Calculated properties

Y4CuIr3 (space group Im-3m, No. 229) | PET-OMAD-S (machine-learned potential) | heat of formation -0.65 eV atom⁻¹
WNi2Pt2 (space group C2/m) | HSE06 | mean atomic volume 13.3 Å³/atom